Calculated properties

## ordered MgGa0.5Al1.5O4 (R3m)
DFT-HSE06 results
calculated electronic band gap: 5.48 eV

## Sr2CdPBi (Cmc21), on the lattice of Ca2CdPBi
DFT-PBEsol results
remark: doubtful: the gap is so narrow that the bands may be crossed or inverted
calculated electronic band gap: 0.13 eV

## AuCuF6 (R-3)
DFT-PBEsol results
remark: doubtful: the gap is so narrow that the bands may be crossed or inverted
calculated electronic band gap: 0.11 eV

## CdHfO3 (cadmium hafnate) (R-3)
DFT-HSE06 results
calculated electronic band gap: 4.59 eV

## Sc2SeTe2 (R-3m)
rVV10 results
calculated electronic band gap: 0.21 eV

## ScPd6Pb2 (P-62m)
DFT-HSE06 results
calculated electronic band gap: 0.00 eV

## Hg5ZnS3Se3 (P3m1)
DFT-r2SCAN results
calculated electronic band gap: 0.00 eV

## Mo2HfPtSe8 (P2/m), at 2 GPa
DFT (LDA) results
calculated electronic band gap: 0.00 eV

## ordered InAs0.875Sb0.125 (P-4m2)
DFT-HSE06 results
calculated electronic band gap: 0.30 eV

## Cs2AgPbBr5Cl (I4mm)
DFT (LDA) results
calculated electronic band gap: 0.00 eV

## Au3AsTe3 (R3m), on the lattice of Tl3AsTe3
DFT-HSE06 results
calculated electronic band gap: 0.00 eV

## SnPb3S2SeTe (I4mm)
DFT-PBEsol results
calculated electronic band gap: 0.00 eV

## PtCu5Al4 (P3m1), -3.6% biaxial strain in the (0001) plane
DFT-r2SCAN results
calculated electronic band gap: 0.00 eV

## In2Ge3S3Te3 (R3m)
HSEsol results
calculated electronic band gap: 0.00 eV

## Sr2Co2CuO5 (Amm2)
optPBE-vdW results
calculated electronic band gap: 0.00 eV

## Ni3AgCuGa3 (Pmm2), at 12 GPa
DFT-r2SCAN results
calculated electronic band gap: 0.00 eV

## tetragonal LiYO2
B1WC results
calculated electronic band gap: 5.73 eV

## Sc2VAsO8 (Amm2), +0.75% biaxial strain in the (001) plane
evGW0@r2SCAN results
calculated electronic band gap: 6.31 eV

## HfTaSi (P-62m), on the lattice of HfMoSi
DFT-PBEsol results
calculated electronic band gap: 0.00 eV

## ZnY2SnN4 (I-42m)
r2SCANh results
calculated electronic band gap: 1.75 eV

## Ta3V2Mo4 (P-3m1)
DFT-HSE06 results
calculated electronic band gap: 0.00 eV

## RbTlAg2Te2 (Pmma), P2/m order with 50% unlike pairs
HSE12 results
remark: doubtful: a label or description may not fit the structure that was computed
calculated electronic band gap: 1.48 eV

## O (oxygen) (I4/mmm), at 4 GPa, started as I4/mmm
r2SCAN-L results
calculated electronic band gap: 0.00 eV

## SbOBr (antimony oxybromide) (P4/nmm), +1.5% biaxial strain in the (001) plane
HSE12 results
calculated electronic band gap: 2.52 eV

## AuZn8 (I4/mmm)
DFT-PBEsol results
calculated electronic band gap: 0.00 eV

## HfS3 (hafnium trisulfide) (P21/m), +3% uniaxial strain along [100]
SCAN0 results
calculated electronic band gap: 2.79 eV
lab value: unstrained HfS3 (ZrSe3 type, P21/m): optical gap 2.8 eV (optical absorption)

## MnCo2Ir2ZnGa2 (P4mm)
DFT-HSE06 results
calculated electronic band gap: 0.00 eV

## Mn3N (P6322), -0.8% biaxial strain in the (10-10) plane
DFT-HSE06 results
calculated electronic band gap: 0.00 eV

## C4H8N10O8 (P-1)
DD-RSH-CAM results
calculated electronic band gap: 5.53 eV

## Cu2GaAlS4 (I-4), -3% uniaxial strain along [110]
DFT-HSE06 results
calculated electronic band gap: 2.70 eV

## ordered CoPdGe0.5Si0.5 (P4mm)
HISS results
calculated electronic band gap: 0.00 eV

## C3H3N7S3 (P-1)
HSE06+D3 results
calculated electronic band gap: 1.87 eV